Calculated properties

crystal  symmetry  case  method  remark  result
W deposition on an W(110) substrate by thermal ALD with sequential exposures to W(CH3)6 and then O3  -  doses: 10 Pa for 2 s then 100 Pa for 10 s, with 5 s purges  a mean-field microkinetic model on optB88-vdW//rev-vdW-DF2 (worse than guessing on published processes)  this model missed its lab check; the growth of metal is probably false, as such processes give oxides; the model has no sink for the precursor's carbon, so any that stays limits growth; saturation is unsure, as dense layers rebuild the surface; self-limited growth, with solid W17O47 favoured  net W deposition per ALD cycle at 100 °C 2.2 atoms/nm²; net W deposition per ALD cycle at 200 °C 2.4 atoms/nm²
amorphous InGaZnO4 with a low mass density of 5.24 g cm⁻³  -  O atom (bonded to 1 In and 2 Ga; 2.93 Å from the defect) at an O vacancy with one H 2.5 Å away (charge -1; as H on metal; the missing O was bonded to 1 In and 2 Zn; the metals nearest to the vacant site are Zn at 1.2 Å, In at 1.9 Å, Zn at 2.8 Å, Ga at 3.1 Å and Ga at 3.4 Å)  r2SCAN  not checked against measurements; a learned potential made the glass; metals trap two of the electrons, and in HSE06 such forms are almost never as stable as charge +1; without the cell's charged background, about 0.2 eV higher per unit of positive charge; with the core hole its sign may differ  initial-state contribution to the O 1s binding energy shift from the average over O atoms in the defect-free film 0.28 eV; initial-state O 1s core-level shift (CLS) from the same atom's binding energy in the pristine structure -0.12 eV
Cr dopant on the Ga sublattice at the (21-30)-plane 180° domain wall in wurtzite GaN  -  IDB* inversion domain boundary, kinks every 2½ unit cells, wall step by motion of these kinks, defect charge 0, 1 defect per 87 Å² of wall  r²SCAN+rVV10  not checked against measurements  domain-wall step barrier through the defect, easier direction 0.953 eV; migration barrier for the domain-wall step through the defect, harder direction 0.967 eV; ΔE_barrier for the DW to pass the defect, overall, easier direction 1.423 eV; overall activation energy for the domain wall to cross the defect, harder direction 1.424 eV; pristine-wall migration barrier for the same area of wall 1.138 eV
clean m-HfO2(-111)  -  Si atom (bonded to H and 3 N, and to O of the surface) of intact adsorbed SiH(NMe2)3, areal coverage of 0.76 per square nanometer  PBEsol ΔSCF on r²SCAN+rVV10 geometries  not checked against measurements  shift in Si 2p3/2 binding energy relative to Si bonded to H and 3 N in SiH(NMe2)3 gas 0.70 eV
ReCl5 + HI → ReCl4I + HCl (gas-phase protonolysis)  -  -  PW6B95-D3(BJ)//ωB97X-D3(BJ)  the same calculation in ωB97M-V missed its lab check on transition metals' reaction enthalpies; strong spin-orbit coupling is left out  298 K reaction enthalpy -19.3 kJ/mol
amorphous In-Ga-Zn oxide (In:Ga:Zn = 10:1:1)  -  60 In atoms, defect-free, quenched sample 7  r²SCAN with semicore states  such values missed their lab check, which had only other elements; a learned potential made the glass  avg. ¹¹⁵In QCC magnitude (C_Q, all sites) 231 MHz; site-averaged magnitude of the ¹¹⁵In NMR quadrupolar coupling C_Q (31 sites with 5 O in the first coordination shell) 239 MHz; site-averaged magnitude of the ¹¹⁵In NMR quadrupolar coupling C_Q (29 sites with 6 O in the first coordination shell) 223 MHz
the gas-phase protolysis Mo(OH)2Cl2 + H2O → Mo(OH)3Cl + HCl  -  -  PW6B95-D3(BJ)//ωB97X-D3(BJ)  the same calculation in ωB97M-V missed its lab check on activation energies; the saddle lies below the separated products  enthalpy of activation at 298 K (triplet pathway, from separated reactants) -4.2 kJ/mol
NiO (100) surface, no adsorbates  -  etch step CH3F(g) → CH3 (on 1 Ni) + F (on 1 Ni) (CH3F breaking its C-F bond), A = 1.38 nm² per surface cell  transition-state theory on HSE06-D3(BJ)//r²SCAN+rVV10  not checked against measurements; no Hubbard U  log10(rate/s⁻¹) per free site, from the gas at 1 Torr and 25 °C -38.9; log10(rate/s⁻¹) per free site, from the gas at 1 Torr and 250 °C -20.6; log10(rate/s⁻¹) per free site, from the gas at 1 Torr and 600 °C -10.6; log10 of the kinetic constant in s⁻¹ for the adsorbed molecule passing over the barrier at 25 °C -33.5; log10 of the kinetic constant in s⁻¹ for the adsorbed molecule passing over the barrier at 250 °C -13.2; log10 of the kinetic constant in s⁻¹ for the adsorbed molecule passing over the barrier at 600 °C -2.3
quartz (O2Si)  P3_221, no. 154  pair made of Na in an interstitial position and Ge at the Si position, net magnetization 0 μB (q = +1), 1 μB (q = 0), metastable geometry for q = 0  HSE06  one charge is never the lowest (negative U)  (+1/0) level relative to the valence band maximum 6.08 eV; (+1/0) level's depth below the conduction band minimum 1.74 eV
V_As near the In0.5Ga0.5P/GaAs(001) interface, with the In0.5Ga0.5P pseudomorphic  -  4.9 Å from interface 1 on the GaAs side, site with 4 Ga neighbors  HISS  one site in one model; shallow levels aren't counted; the defect moves or rebonds away from this site  equilibrium trap charge state with the Fermi level at E_v of GaAs 3 e; stable charge state at the CBM of GaAs -3 e
polar Pca2₁ phase of HfO2 with 6.25 cat.% Y and compensating vacancies on 1.56% of O sites  -  ε = +2% (biaxial), (001) film, Hf30Y2O63 SQS supercell, uniform P reversal, spacer and polar layers trading places  r²SCAN+rVV10  -  average anion displacement during polarization switching, measured against the cations 0.491 Å; effective charge of an anion over its travel -1.86 e
Al(CH3)F* → Al(CH3)* + F* on Al/Ru-terminated RuAl(110)  -  -  RPBE//rev-vdW-DF2  the top lies below the separated reactants or products  activation energy from the adsorbed reactant 0.42 eV
Ni2Si  Pnma  Cr migration by the interstitial mechanism, axes b < a < c  r2SCAN  -  Bader atomic charge of chromium in the transition-state configuration 0.60 e; magnetic moment of Cr at the transition state 2.29 μB; saddle-point relaxation volume 21.8 Å³; d_min(Cr-Ni) at the TS 2.13 Å; d_min(Cr-Si) at the TS 2.19 Å
amorphous In-Ga-Zn oxide (In:Ga:Zn = 1:4:1)  -  O atom (neighbours Ga at 1.81 Å (which has 4 O), Zn at 1.89 Å (4 O), Zn at 1.98 Å (5 O)), defect-free, quenched sample 5, 1 eV broadening, energy scale calibrated to ZnO's measured peak  r²SCAN with a full core hole  such values missed their lab check; a learned potential made the glass  leading-edge position of the O K-edge XAS at σ_abs = 0.25 Mb 532.30 eV; spectral centroid E_c of the oxygen K-edge absorption in the range 528 to 548 eV 538.58 eV; O K-edge NEXAFS peak position (1st of 4) 535.4 eV; energy position of oxygen K-edge XANES peak 2 of 4 537.8 eV; energy of the 3rd of 4 absorption maxima at the oxygen K edge 542.0 eV; energy position of peak 4 of 4 in the O K-edge X-ray absorption near-edge structure 545.0 eV
β-Si3N4(0001) surface terminated with 6.0 NH2 and 6.0 NH per nm²  -  band of the bend of NH bonded to two Si (the 3rd highest in wavenumber of 4 such; one mode per cell) at the reacting site after the step N-H* + SiCl4 → N-SiCl3* + HCl, A_cell = 1.5 nm²  PBEsol  not checked against measurements; the product may have lower forms  integrated IR absorption intensity per cell, polarised along the surface normal 7.7 km/mol
Ru(10-10) slab, initially bare, with Cl surface coverage of 17.4 atoms per square nanometre  -  removal of one surface atom as RuCl4(g), A = 0.92 nm² per surface cell  RPBE//r²SCAN+rVV10  not checked against measurements; a rebuilt layer, which a real surface needn't reach; an upper bound; its electronic state is in doubt  energy required for removal at the least strongly held site found, any ligands being taken from the surface -1.02 eV